Simulation summary

Pb on C's site in 4H-SiC (P63mc) (on the 2b site with 4 Si neighbours at a mean 1.88 Å) was studied in DD-RSH-CAM, where its PL FWHM (300 K, electron capture, initial charge +1) equals 0.42 eV.